DFT results

I6 K1 Rb2 V1 (space group R$\bar{3}$, rhombohedral) / r²SCAN+U+rVV10 / net spin moment 0.20 μB/atom